Calculated properties

| crystal | symmetry | functional | bulk modulus [GPa] |
|---|---|---|---|
| MgZn3Pt2O8 | Cmm2, orthorhombic | r2SCAN | 167 |
| Ag3As2O7 | C2/c, monoclinic | r2SCAN | 47 |
| MgRhGa2 | Cmcm, orthorhombic | r2SCAN | 103 |
| Fe2CoNiPt2 | Fdd2 | r2SCAN | 206 |
| VFe4Co3 | R-3m, rhombohedral | r2SCAN | 188 |
| Hg3Zn2Be5Te10 | I-4, tetragonal | r2SCAN | 51 |
| NaAc2SbO6 | P21/c, monoclinic | r2SCAN | 95 |
| Pt9As8 | Fm-3m, cubic | r2SCAN+rVV10 | 137 |